- Mn-Ru-Al compound MnRu6Al5 (No. 65): r2SCAN shear modulus of elasticity 124 GPa, modulus of elasticity 313 GPa
- CuAsSe (No. 62): r²SCAN+rVV10 shear modulus of elasticity 27 GPa, modulus of elasticity 71 GPa